Computed values

wurtzite GaN (P6_3mc, no. 186), vacancy–cadmium defect pair (V(N)–Cd(Ga)), charge +1, spin 1/2, about Cs symmetry, nucleus: Ga with 3 N at 1.89 to 1.90 Å, 3.18 Å from the atom with the most spin, mean of 2 alike / r²SCAN on HSE06 geometries (remark: this charge is never the stable one; the isotropic part lacks core polarization; in a test radical the isotropic part was over 25% off the all-electron value) / A_iso(⁶⁹Ga): 61.7 MHz / axial hyperfine coupling constant b of ⁶⁹Ga (with A∥ = a + 2b): 28.3 MHz